According to r²SCAN+rVV10, orthorhombic InCrSe3 (No. 36) has a ∂Eg/∂p of -69.0 meV/GPa, a theoretical hydrostatic deformation potential of the gap (dE_g/dlnV) of 2.34 eV, a theoretical slope of the minimum direct gap vs. ln(V/V0) of 1.78 eV, a d ln M/d ln V of 0.25 and a bulk modulus of elasticity of 34.0 GPa.

According to r²SCAN+U+rVV10, Ca3MnCl8 (R-3m) has a valence-band hole effective mass within the ab plane of 3.0 m_e and a hole eff. mass (c direction) of 2.2 m_e.

At the r²SCAN+rVV10 level, monoclinic K3NdSm2S6 (No. 12) shows a valence-band separation Ev1 − Ev2 of 0.00 eV.

At the r²SCAN level, Ca4GaSn (C2/c) shows a density of states at the Fermi energy including spin-orbit interaction of 0.39 per eV per atom.